Simulation summary

Calculations on rhombohedral Al4C3(0001) with a tetragonal Ta2Si(112) overlayer with r²SCAN+rVV10 (remark: this method failed a lab check: work of separation) yield an ideal work of separation (W_sep) of 2.11 J/m2.

Calculations on rock-salt NdN(100) with a D022 NbGa3(112) overlayer with r²SCAN+rVV10 (remark: this method failed a lab check: work of separation) yield an ideal work of separation (W_sep) of 1.61 J/m2.

With r²SCAN+rVV10, we obtain for hexagonal Ru(10-10) with a hexagonal MnSb(10-11) overlayer an ideal work of separation (W_sep) of 3.34 J/m2, a shortest nearest-neighbour distance across the interface of 2.34 Å and a Φ(film) − Φ(substrate) of -1.30 eV.

With r²SCAN+rVV10, we obtain for I4/mmm Ba2ZnN2(110) on P2/c InNbO4(010) an ideal work of separation (W_sep) of 1.46 J/m2, a shortest nearest-neighbour distance across the interface of 2.25 Å and a dipole potential step across the interface of -2.27 eV.

Calculations on α-Ti3AlC2(0001) with a tetragonal ZrSiSe(001) overlayer with r²SCAN+rVV10 yield an ideal work of separation (W_sep) of 2.99 J/m2, a shortest nearest-neighbour distance across the interface of 2.55 Å and a Φ(film) − Φ(substrate) of 0.17 eV.

With r²SCAN+rVV10, we obtain for orthorhombic Ba3P4(100) with a MoSi2-type TaNi2(001) overlayer (remark: this method failed a lab check: work of separation) an ideal work of separation (W_sep) of 2.64 J/m2.

With r²SCAN+rVV10, we obtain for hexagonal NiAs(10-10) with an orthorhombic Ti6Ge5(110) overlayer an ideal work of separation (W_sep) of 2.38 J/m2, a shortest nearest-neighbour distance across the interface of 2.33 Å and a Φ(film) − Φ(substrate) of -0.40 eV.

Calculations on P63/mmc Zn(0001) on I-42d AgAlTe2(101) with r²SCAN+rVV10 (remark: this method failed a lab check: work of separation) yield an ideal work of separation (W_sep) of 0.61 J/m2.

Calculations on orthorhombic InI(001) with a cubic ScF3(110) overlayer with r²SCAN+rVV10 yield an ideal work of separation (W_sep) of 0.41 J/m2, a shortest nearest-neighbour distance across the interface of 2.35 Å and a dipole potential step across the interface of 1.69 eV.

With r²SCAN+rVV10, we obtain for the PbSb2S4 homobilayer (remark: this method failed a lab check: work of separation) a work of adhesion (Wad) of 0.286 J/m2.

Calculations on Pd(111) on Mg-ended KMgF3(001) (cubic perovskite structure) with r²SCAN+rVV10 (remark: this method failed a lab check: a work of adhesion's change between two substrates) yield a separation work of 0.62 J/m2, a W_adh (upper limit 2 × metal surface energy) of 0.62 J/m2 and a contact angle of 132 °.

Calculations on ferroelectric orthorhombic HfO2(210) with a hexagonal Pt2B(0001) overlayer with r²SCAN+rVV10 (remark: this method failed a lab check: work of separation) yield an ideal work of separation (W_sep) of 1.38 J/m2.

Calculations on P6/mmm YSi2(10-11) on P63/mmc Mg(0001) with r²SCAN+rVV10 yield an ideal work of separation (W_sep) of 1.39 J/m2, a shortest nearest-neighbour distance across the interface of 2.68 Å and a Φ(film) − Φ(substrate) of 0.27 eV.

With r²SCAN+rVV10, we obtain for cubic GaP(110) with a hexagonal WS2(0001) overlayer an ideal work of separation (W_sep) of 0.26 J/m2, a shortest nearest-neighbour distance across the interface of 3.40 Å and a dipole potential step across the interface of 0.00 eV.

With r²SCAN+rVV10, we obtain for Ca(111)/CaO(001) (rock salt structure) (remark: this method failed a lab check: a work of adhesion's change between two substrates) a separation work of 0.57 J/m2, a W_adh (upper limit 2 × metal surface energy) of 0.57 J/m2 and a contact angle of 89 °.

Calculations on α2-Ti3Al(0001) with a trigonal ZrTe2(0001) overlayer with r²SCAN+rVV10 yield an ideal work of separation (W_sep) of 1.67 J/m2, a shortest nearest-neighbour distance across the interface of 2.64 Å and a Φ(film) − Φ(substrate) of 0.57 eV.

Calculations on rhombohedral CdCl2(0001) with a cubic Cs2TeCl6(111) overlayer with r²SCAN+rVV10 yield an ideal work of separation (W_sep) of 0.21 J/m2, a shortest nearest-neighbour distance across the interface of 3.66 Å and a dipole potential step across the interface of -0.04 eV.

Calculations on monoclinic Bi2Se3O10(110) with an orthorhombic Cs2P3(001) overlayer with r²SCAN+rVV10 yield an ideal work of separation (W_sep) of 0.57 J/m2, a shortest nearest-neighbour distance across the interface of 2.43 Å and a dipole potential step across the interface of -3.39 eV.

With r²SCAN+rVV10, we obtain for chalcopyrite CuInTe2(001) with a L12 ScRh3(100) overlayer (remark: this method failed a lab check: work of separation) an ideal work of separation (W_sep) of 2.79 J/m2.

Calculations on hexagonal C(0001) with a C15 ScNi2(111) overlayer with r²SCAN+rVV10 yield an ideal work of separation (W_sep) of 1.24 J/m2, a shortest nearest-neighbour distance across the interface of 2.17 Å and a Φ(film) − Φ(substrate) of -0.51 eV.

Calculations on tetragonal ZrO2(100) with a tetragonal CuBSe2(101) overlayer with r²SCAN+rVV10 yield an ideal work of separation (W_sep) of 0.81 J/m2, a shortest nearest-neighbour distance across the interface of 1.94 Å and a dipole potential step across the interface of 1.04 eV.

Calculations on tetragonal ZnGa2Se4(100) with a L12 NbRh3(100) overlayer with r²SCAN+rVV10 (remark: this method failed a lab check: work of separation) yield an ideal work of separation (W_sep) of 2.34 J/m2.

With r²SCAN+rVV10, we obtain for tetragonal K2PtCl4(001) with a layered antiperovskite Na4OI2(001) overlayer an ideal work of separation (W_sep) of 0.13 J/m2, a shortest nearest-neighbour distance across the interface of 3.46 Å and a dipole potential step across the interface of 0.40 eV.

Calculations on Pm-3m NdZn(111) on P-3m1 HfTe2(0001) with r²SCAN+rVV10 yield an ideal work of separation (W_sep) of 1.24 J/m2, a shortest nearest-neighbour distance across the interface of 3.06 Å and a Φ(film) − Φ(substrate) of -2.29 eV.